DFT results

Within HISS, monoclinic Co1 Na2 O4 Sn1 (P2/m) is found to have a V/N of 11.3 Å³/atom.

Within BEEF-vdW, Ti6O (P-31m) is found to have a D(E) averaged from about 0.2 eV below to about 0.2 eV above EF of 0.782 states/eV per atom.

Within HSE06, trigonal Al1 As2 Ga2 Sb1 (P3m1) is found to have a calculated minimum direct band gap of 0.508 eV.

Within PBEsol, Cd4Zn2SSe5 (P3m1) is found to have a min. optical phonon freq. at Γ (imag. as negative) of 22.60 cm^-1.

tetragonal Ge2 Mg1 Pd1 Sr1 (I-4m2) was studied in PET-OMat-S (machine-learned potential), where its formation enthalpy equals -0.60 eV atom⁻¹.

Within r2SCAN, monoclinic Al3 Ga1 O6 (Pc) (uniaxial [010] strain of -2%) is found to have a min. optical phonon freq. at Γ (imag. as negative) of 174.6 cm^-1, an orientationally averaged electronic relative permittivity εr,∞ of 3.421 and a n_avg (long-wavelength limit, mean over directions) of 1.850.

cubic N1 Se2 (Im-3) was studied in PET-OMat-S+D3(BJ) (machine-learned potential), where its min. optical phonon freq. at Γ (imag. as negative) equals -35.06 cm^-1.

trigonal Al1 Au2 Cu9 (P-3m1) was studied in r2SCAN, where its unit-cell edge length a equals 5.244 Å, its lattice parameter c equals 6.435 Å, its ρ equals 10.76 g/cm3 and its average nearest-neighbor distance ⟨dNN⟩ equals 2.583 Å.

orthorhombic Au5 Ru1 (Cmmm) was studied in HSE06 (remark: doubtful: the cell isn't fully relaxed), where its net magnetization equals 0.40 μ_B/atom.

Within PBEsol, orthorhombic Cl4 Cs1 K1 Pd1 (Pmmm) ((001) in-plane biaxial strain of +3%, no out-of-plane cell relaxation) is found to have a min. optical phonon freq. at Γ (imag. as negative) of 53.46 cm^-1, an orientationally averaged electronic relative permittivity εr,∞ of 2.649 and a n_avg (long-wavelength limit, mean over directions) of 1.627.

Within PET-MAD-S 1.6+D3(BJ) (machine-learned potential), hexagonal As2 Cd1 Rb2 Zn1 (P-6m2) is found to have a formation enthalpy of -0.53 eV atom⁻¹.

Within r2SCAN, cubic Ba1 Hg1 Na1 Sb1 (F-43m) (fixed NaCaHgSb cell) is found to have a calculated minimum direct band gap of 1.017 eV.

monoclinic C1 Mo3 N1 Ta1 (Cm) was studied in PBEsol (remark: without LO-TO splitting), where its top zone-centre optical mode equals 695 cm^-1.

orthorhombic B4 V1 Zr2 (Immm) (biaxial ε∥ = -2.4%, (001) plane) was studied in PBEsol, where its min. optical phonon freq. at Γ (imag. as negative) equals 177.7 cm^-1.

Within PBEsol, orthorhombic Cu1 Ge1 Ir1 S4 (Imma) is found to have a V/N of 17.1 Å³/atom.

monoclinic N8 Ta3 W5 (C2/m) was studied in optB88-vdW, where its D(E) averaged from about 0.4 eV below to about 0.4 eV above EF equals 0.397 states/eV per atom.

Within PET-MAD-S 1.6 (machine-learned potential), rhombohedral Cd1 Cs2 P2 Rb2 (R-3m) is found to have a V/N of 43.3 Å³/atom.

BaTiTa2O8 (C2/m) was studied in PBEsol, where its me* equals 1.51 m_e.

Within r2SCAN, monoclinic As1 Bi2 Cd3 Sb3 Sn3 (Cm) is found to have a ρ of 6.155 g/cm3, an average nearest-neighbor distance ⟨dNN⟩ of 2.759 Å, a unit-cell edge length a of 8.038 Å, a b-axis lattice constant of 13.94 Å, a lattice parameter c of 7.934 Å and a lattice angle β of the conventional cell of 109.7 deg.

cubic Mg4 Se3 Te1 (Pm-3m) was studied in BLYP+D3(BJ), where its V/N equals 21.3 Å³/atom.

orthorhombic Ag2 Ge1 Si1 Te4 (Fmm2) was studied in r2SCAN, where its unit-cell edge length a equals 8.271 Å, its b-axis lattice constant equals 9.855 Å, its lattice parameter c equals 12.07 Å, its ρ equals 5.582 g/cm3 and its average nearest-neighbor distance ⟨dNN⟩ equals 2.635 Å.

Within LDA, orthorhombic Al1 Bi1 In1 P1 (Pmc2_1) is found to have a D(E) averaged from about 0.2 eV below to about 0.2 eV above EF of 0.035 states/eV per atom.

tetragonal Ag1 Cl4 Cs5 (I4/mmm) (uniaxial [001] strain of +0.8%) was studied in PBEsol, where its strain energy equals 0.229 meV/atom and its tension-positive uniaxial stress equals 0.211 GPa.

orthorhombic Cu1 Hg7 (Fmmm) was studied in r²SCAN+D3(BJ)-ATM, where its D(E) averaged from about 0.2 eV below to about 0.2 eV above EF equals 0.335 states/eV per atom.